Calculated properties

Formula; Space group; System; Method; Total carbon spin population [electrons]; Total magnesium spin population [electrons]; Total silicon spin population [electrons]
4H-SiC; P63mc; Mg on Si's site next to Mg on Si's site, 4H polytype, charge -1, spin 3/2, on the hexagonal site of Si and the quasi-cubic site of Si, about C1 symmetry; DD-PBE0 on HSE06 geometries; 2.71; 0.16; 0.12